DFT results

formula & system & method & remark & isotropic ¹¹⁵In HFCC [MHz] & ¹¹⁵In hyperfine interaction along the principal axis of weakest coupling [MHz] & principal value of A(¹¹⁵In) with the second-largest magnitude [MHz] & largest-magnitude eigenvalue of the In-115 hyperfine matrix [MHz] \\
\hline
a-InGaZnO₄ & In atom (neighbours O at 2.13, 2.14 and 2.32 Å; nearest metal Zn at 2.88 Å; 2.36 Å from the defect) with the most spin in its sphere at an O vacancy holding one H (charge 0; as H on metal; the missing O was bonded to 3 In and 1 Zn; nearest metals Zn at 1.8 Å, In at 2.2 Å, In at 2.4 Å, In at 2.4 Å and Ga at 3.7 Å) & r2SCAN & not checked against measurements; a learned potential made the glass; it may ionize in a larger cell; this method's Ga and In couplings were 30 to 70% too small in two measured radicals; the isotropic part lacks core polarization; this form is never the stable one in HSE06 & 6283 & 6227 & 6229 & 6391 \\